First-principles data

L1₂-ordered Pt₃Ag, silver-site lead, doped with 25% lead / TASK / electronic density of states near the Fermi level (within about 0.4 eV) 0.804 states/eV per atom
SrRh₂ (P6₃/mmc), rhodium-site silver (site 1 of 2), doped with 12.5% silver / HSE06 / electronic density of states near the Fermi level (within about 0.4 eV) 0.606 states/eV per atom
PtNi₂CuAl₄ (P4mm), aluminum-site cadmium (next to 6 Al and 8 Ni), substitution level 1/16 / r2SCAN / electronic density of states near the Fermi level (within about 0.4 eV) 0.341 states/eV per atom
Mg₆Sc₆ZrTi₂ (Fmmm) / PBEsol / electronic density of states near the Fermi level (within about 0.4 eV) 0.924 states/eV per atom / energy of mixing ΔE_mix (reference states: Mg₂Sc₂Zr and Mg₂Sc₂Ti, both in space group I4/mmm) 3.644 meV/atom
Mg3IrZn8 (P3m1), neutral Zn-on-Mg antisite (next to 3 Ir, 1 Mg and 12 Zn), 36-atom cell / LDA / electronic density of states near the Fermi level (within about 0.4 eV) 0.256 states/eV per atom
BaAuIn₃ (I4mm), neutral barium-on-indium antisite (4-fold site), cell size N_atoms = 25 / HLE17 / electronic density of states near the Fermi level (within about 0.4 eV) 0.441 states/eV per atom
Sr3PtIn3Sn2 (P31m) / WC / electronic density of states near the Fermi level (within about 0.4 eV) 0.420 states/eV per atom
CoNi3CuAl5 (P4mm), Au substituting for Ni (site 1 of 3), 1 in 12 / PBEsol / electronic density of states near the Fermi level (within about 0.4 eV) 0.397 states/eV per atom / spin polarisation near the Fermi level 2.46 % / total magnetization of the cell 1.566 Bohr magnetons / maximum local spin moment 0.456 Bohr magnetons
HfCo3Al2 (P-3m1) / HSE06 / electronic density of states near the Fermi level (within about 0.4 eV) 0.352 states/eV per atom / spin polarisation near the Fermi level 4.26 % / maximum local spin moment 1.083 Bohr magnetons
NiSeS, sulfur-site nitrogen in a sheet, doped with 12.5% nitrogen / SCAN+rVV10 / electronic density of states near the Fermi level (within about 0.4 eV) 0.471 states/eV per atom
nickel(II) telluride (R3m) / HSE06 / electronic density of states near the Fermi level (within about 0.4 eV) 0.346 states/eV per atom
Pt₃Se₄Te₂ (R3), tellurium-site bromine (site 2 of 2), substitution level 1/8 / LDA / electronic density of states near the Fermi level (within about 0.4 eV) 0.362 states/eV per atom
Ag₂Sn₃GeTe₆ (P1̄), neutral interstitial oxygen, cell size N_atoms = 36 / HISS / electronic density of states near the Fermi level (within about 0.4 eV) 0.275 states/eV per atom
Ta3W2Mo (Cmmm) / TASK / electronic density of states near the Fermi level (within about 0.4 eV) 0.713 states/eV per atom
PdIn (Pm3̄m), indium-site titanium, doped with 25% titanium / HISS / electronic density of states near the Fermi level (within about 0.4 eV) 0.405 states/eV per atom / spin polarisation near the Fermi level 21.03 % / total magnetization of the cell 2.213 Bohr magnetons / maximum local spin moment 1.655 Bohr magnetons
Co₂PtNi₂Al₅ (P4mm), neutral aluminum-on-nickel antisite (site 1 of 2), cell size N_atoms = 40 / PBEsol / electronic density of states near the Fermi level (within about 0.4 eV) 0.452 states/eV per atom
Ba₂PtSi (R3m) / PBEsol / electronic density of states near the Fermi level (within about 0.4 eV) 0.762 states/eV per atom
Ba₃Ru₂NiO₉ (P3̄m1), neutral nickel-on-ruthenium antisite, cell size N_atoms = 30 / PBEsol (remark: not the ground state; doubtful: the moment doesn't fit the electron count, so bands are partly filled on this k-mesh) / electronic density of states near the Fermi level (within about 0.4 eV) 0.613 states/eV per atom / spin polarisation near the Fermi level 3.45 % / total magnetization of the cell 4.175 Bohr magnetons / maximum local spin moment 1.587 Bohr magnetons
Ca₂Pd₃AuSi₄ (P4̄m2), neutral palladium monovacancy (site 3 of 3), cell size N_atoms = 40 / HISS / electronic density of states near the Fermi level (within about 0.4 eV) 0.362 states/eV per atom
VNi₂Al (P4/mmm), neutral vanadium-on-nickel antisite, cell size N_atoms = 32 / HSE06 / electronic density of states near the Fermi level (within about 0.4 eV) 0.590 states/eV per atom
HfZr₄TiN₆ (P3m1), zirconium-site molybdenum (site 1 of 4), substitution level 1/16 / HSE06 / electronic density of states near the Fermi level (within about 0.4 eV) 0.278 states/eV per atom
Zr₃AlC₂ MAX phase (P6₃/mmc) / r2SCAN-L / electronic density of states near the Fermi level (within about 0.4 eV) 0.297 states/eV per atom
La₅Rh₂In (Fmmm) / HSE06 / electronic density of states near the Fermi level (within about 0.4 eV) 0.873 states/eV per atom
V₂MoAl (Ama2) / BEEF-vdW / electronic density of states near the Fermi level (within about 0.4 eV) 1.196 states/eV per atom